DFT results

the gas-phase reaction Al(CH3CH(CH2)CH3)2(MeCp) → Al(CH3CH(CH2)CH3)2 + MeCp by a collision-limit estimate on PBE0-D3(BJ) with Lindemann falloff (remark: not checked against measurements) -> log10 of an upper bound on the rate constant in s⁻¹ (300 °C, in 100 Pa of N2) -8.9
the gas-phase reaction MoOCl4 → MoOCl3 + Cl by a collision-limit estimate on ωB97M(2)//PBE0-D3(BJ) with Lindemann falloff (remark: not checked against measurements) -> log10 of an upper bound on the rate constant in s⁻¹ (300 °C, in 100 Pa of N2) -2.4
the gas-phase reaction CHCCHCCHCHO → CHCCCCHCHO + H by a collision-limit estimate on ωB97M(2)//PBE0-D3(BJ) with Lindemann falloff (remark: not checked against measurements) -> log10 of an upper bound on the rate constant in s⁻¹ (300 °C, in 100 Pa of N2) -14.5
gas-phase reaction Al(iPr-amd)Cl2 → Al(iPr-amd)Cl + Cl, iPr-amd: N,N'-diisopropylacetamidinate by a collision-limit estimate on ωB97M-V//PBE0-D3(BJ) with Lindemann falloff (remark: not checked against measurements) -> log10 of an upper bound on the rate constant in s⁻¹ (300 °C, in 100 Pa of N2) -31.6
gas-phase reaction Al(CH3CH(CH2)CH3)Br2 → Al(CH3CH(CH2)CH3)Br + Br by a collision-limit estimate on PBE0-D3(BJ) with Lindemann falloff (remark: not checked against measurements) -> log10 of an upper bound on the rate constant in s⁻¹ (300 °C, in 100 Pa of N2) -20.8
gas-phase reaction PtCl2(CO)2 → PtCl(CO)2 + Cl by a collision-limit estimate on ωB97M(2)//PBE0-D3(BJ) with Lindemann falloff (remark: not checked against measurements) -> log10 of an upper bound on the rate constant in s⁻¹ (300 °C, in 100 Pa of N2) -12.3
gas-phase reaction Hdmpd → CH3C(CH3)CHCCH2 + CH3, Hdmpd: 2,4-dimethyl-1,3-pentadiene, dmpd: 2,4-dimethylpentadienyl by a collision-limit estimate on ωB97M-V//PBE0-D3(BJ) with Lindemann falloff (remark: not checked against measurements) -> log10 of an upper bound on the rate constant in s⁻¹ (300 °C, in 100 Pa of N2) -13.7
gas-phase reaction RhH(PF3)4 → RhH(PF3)3 + PF3 by a collision-limit estimate on ωB97M(2)//PBE0-D3(BJ) with Lindemann falloff (remark: not checked against measurements) -> log10 of an upper bound on the rate constant in s⁻¹ (300 °C, in 100 Pa of N2) 6.4